Formula & Symmetry & Case & Functional & Remark & Result \\
\hline
VN(001)/P4mm-PbTiO3(001)/VN(001) capacitor under short-circuit boundary conditions & - & 17 cation planes thick, ending in PbO, rock-salt VN strained to fit the film, abrupt single-domain model, planes counted from the interface that the polarization points away from & r2SCAN+rVV10 & not checked against measurements; the electrode is strained by up to 5.3% & out-of-plane polar cation-anion offset in cation plane 1 0.66 Å; out-of-plane polar cation-anion offset in cation plane 2 0.41 Å; out-of-plane polar cation-anion offset in cation plane 3 0.53 Å; out-of-plane polar cation-anion offset in cation plane 4 0.37 Å; out-of-plane polar cation-anion offset in cation plane 5 0.50 Å; out-of-plane polar cation-anion offset in cation plane 6 0.36 Å \\
Co_3 adsorbed on the (2×2) O(hcp)/Ru(0001) surface at 0.25 ML O coverage & - & lowest form found, unreacted with the surface & RPBE & the same calculation in r2SCAN+rVV10 missed its lab check; rests on an intact structure that is metastable against reacting with the surface & energy to detach one atom as an isolated adatom 1.24 eV \\
native oxide of tungsten, modeled as amorphous WO3 with 4.1 OH per nm² & - & reaction O-H* + Ru(tmm)(CO)3 → O-Ru(CO)3(tmm·H)* (Ru(tmm)(CO)3 = tricarbonyl(trimethylenemethane)ruthenium) at a full inhibitor layer of acetic acid (bound by AcOH + OH* → C2H3O2* + H2O; 3.4 per nm²), less one molecule per cell,, 1.46 nm² cell, gas at 10 Pa & transition-state theory on HSE06-D3(BJ)//r2SCAN+rVV10 & not checked against measurements; from a constrained structure, not a true saddle; one patch of a glass that a learned potential made; with estimated vibrations & Arrhenius activation energy of the reaction from the adsorbed state (250 °C) 1.01 eV; log10 of the rate constant of the reaction from the adsorbed state in s⁻¹ (250 °C) 3.3; log10 of the reverse rate constant in s⁻¹ (250 °C) 5.8; log10 of the forward rate per site in s⁻¹, ignoring the reverse reaction (250 °C) -2.5 \\
cubic silicon & Fd-3m, cubic & coherent (111) twin boundary, with 10×10²⁰ free holes per cm³ & HSE06 on r2SCAN geometries & not checked against measurements; the cell has little or no gap & fault energy 15.4 mJ/m² \\
carbon dangling bond (three silicon neighbors) with added hydrogen near the interface between SiO2 and the (11-20) face of 4H-SiC & - & 0.9 Å into the 4H-SiC from interface 2 & HISS & one site in one model; a lower structure may be missing; the same calculation in HSE06 missed its lab check & binding energy (positive if bound) relative to a free H atom (charge 0 before and after) 4.33 eV; binding energy (positive if bound) relative to a free H atom (Fermi level at the VBM of 4H-SiC) 4.33 eV; binding energy (positive if bound) relative to a free H atom (Fermi level at mid-gap of 4H-SiC) 4.33 eV; binding energy (positive if bound) relative to a free H atom (Fermi level at the CBM of 4H-SiC) 3.06 eV \\
interstitial molecular O2 in amorphous In-Ga-Zn-O with In:Ga:Zn of 2:3:1 & - & at a site beside a void where it rests at charge 0 as a triplet O2 molecule, with O bonded to no metal, and O bonded to no metal, Fermi level at the conduction band minimum, against O2 gas & DD-PBE0 & a learned potential made the glass; not checked against measurements, and a related check on crystals missed; without dispersion; one site in one model; includes a lasting rearrangement of the glass & formation energy (charge -1) 0.11 eV \\
clean (110) surface of tungsten & - & butyltrihydroxysilane adsorbed, 1.13 nm² cell & transition-state theory on optB88-vdW//r2SCAN+rVV10 & not checked against measurements; the adsorbed molecule has a nearly broken bond & Arrhenius activation energy of molecular desorption (250 °C) 1.76 eV; log10 of the rate constant of molecular desorption in s⁻¹ (150 °C) -0.1; log10 of the rate constant of molecular desorption in s⁻¹ (250 °C) 3.9; log10 of the rate constant of molecular desorption in s⁻¹ (350 °C) 6.6; log10 of the rate constant of molecular desorption in s⁻¹ (450 °C) 8.5 \\
gas-phase dissociative electron attachment e⁻ + Si(O)HMe → SiHMe⁻ + O & - & - & PBE0-D3(BJ)//ωB97X-D3(BJ) & not checked against measurements & thermochemical threshold energy at 0 K 5.51 eV \\
aqueous oxidation of the Si-H bond of Si(AsH2)(SiH3)(OH)-H (a cluster model of silicon with arsenic) by HO2⁻ & - & 3 further explicit waters, etchant at 1 mol/L, multistep oxidation & ωB97M-V/SMD//B3LYP-D4 & this method missed its lab check; probably too high, as this functional overestimates saddles with a long O-O bond & gas-phase electronic part of the Gibbs energy barrier at 25 °C 49.8 kJ/mol; continuum solvation part of the Gibbs energy barrier at 25 °C 24.2 kJ/mol; zero-point part of the Gibbs energy barrier at 25 °C -4.6 kJ/mol; thermal enthalpy part of the Gibbs energy barrier at 25 °C -2.7 kJ/mol; entropic (-TΔS) part of the Gibbs energy barrier at 25 °C 8.8 kJ/mol \\
amorphous SiO2 with 4.1 OH/nm² & - & reaction Ru(tmm)(CO)3 → Ru(tmm)(CO)2* + CO (Ru(tmm)(CO)3 = tricarbonyl(trimethylenemethane)ruthenium) at a full inhibitor layer of butyltrihydroxysilane (bound by Si(nBu)(OH)3 + H* → SiC4H11O2* + H2O; 2.8 per nm²), 1.45 nm² cell, gas at 10 Pa & transition-state theory on rev-vdW-DF2//r2SCAN+rVV10 & not checked against measurements; from a constrained structure, not a true saddle; one patch of a glass that a learned potential made; the slab has a lower form; with estimated vibrations & log10 of the rate constant of the reaction from the adsorbed state in s⁻¹ (250 °C) -22.0 \\
gas-phase ion-pair dissociation e⁻ + CF3CH2CHF2 → CF3CH2CHF⁺ + F⁻ + e⁻ & - & parent molecule: 1,1,1,3,3-pentafluoropropane & B2GP-PLYP-D3(BJ)//ωB97X-D3(BJ) & not checked against measurements & thermochemical threshold energy at 0 K 10.14 eV \\
the gas-phase reaction PdMe2(tmeda) → PdMe(tmeda) + Me & - & tmeda: tetramethylethylenediamine & PBE0-D3(BJ) & - & Pd-C distance to the leaving ligand in the reactant 2.015 Å; total Wiberg-Mayer bond order to the leaving ligand 0.73; relaxed force constant of the bond that breaks 221 N/m; Bader charge on the leaving ligand in the reactant -0.27 e; electronic dissociation energy to unrelaxed fragments 307 kJ/mol \\
amorphous In_3Al_1Zn_2O_x & - & - & r2SCAN & a learned potential made the glass; not checked against measurements & mean In-O bond length 2.184 Å; mean Al-O bond length 1.785 Å; mean Zn-O bond length 2.014 Å; mean coordination number of In 5.50; mean coordination number of Al 4.15; mean coordination number of Zn 4.18 \\
splitting of chemisorbed CHCHC into adsorbed CHCC and a hydrogen adatom on Al-terminated Al3Ta(110) & - & - & optB88-vdW//rev-vdW-DF2 & not checked against measurements & reaction energy (each species adsorbed separately) 0.35 eV \\
wurtzite zinc oxide & P6_3mc, hexagonal & chromium in an interstitial position (Cr_i), in the lowest form on its migration path & r2SCAN & the supercell may bias an open shell's anisotropy; not checked against measurements & lowest principal value of the elastic dipole (positive if it expands the crystal) (charge +3, Fermi level at the valence band top) 11.7 eV; middle principal value of the elastic dipole (positive if it expands the crystal) (charge +3, Fermi level at the valence band top) 18.7 eV; highest principal value of the elastic dipole (positive if it expands the crystal) (charge +3, Fermi level at the valence band top) 18.7 eV \\
wurtzite gallium nitride & P6_3mc, hexagonal & arsenic substitutional on gallium (As_Ga), charge 0, atom: N with 4 Ga at 1.87 to 2.21 Å, 2.7 Å from the defect & r2SCAN & - & Bader charge of N (ground state) -1.61 e; change in the Bader charge of N (from the perfect crystal) 0.00 e \\